{"formula": "TiNbO4", "sg": "#119", "case": "(1 0 0) surface, 7.8 Å thick layer", "xc": "BLYP", "density of states N(E) averaged over approximately EF ± 0.2 eV [states/eV per atom]": 0.179}
{"formula": "TaTe2", "sg": "#194", "case": "2D sheet, 5 layers thick", "xc": "PBE", "density of states N(E) averaged over approximately EF ± 0.2 eV [states/eV per atom]": 0.796}